Calculated properties

Crystal  System  experiment  Theory  Largest atomic spin magnetic moment [μ_B]
CrSBr  sheet  -  LDA  2.785
spinel nickel orthogermanate  -  ordered moment = 2.2 μB (spinel, for Ni, neutron diffraction)  WC  1.548